DFT results

r²SCAN on HSE06 geometries gives a Ti–Hf defect pair (Ti_Al–Hf_Al) in aluminum nitride (AlN) (charge -1, spin 3/2, about C1 symmetry, nucleus: Al with 4 N at 1.80 to 1.91 Å, 3.2 Å from the atom with the most spin) (remark: the ground state is unsure; the isotropic part lacks core polarization) an isotropic ²⁷Al hyperfine coupling a of 17.9 MHz and an axial ²⁷Al hyperfine coupling b (A∥ = a + 2b) of 1.06 MHz.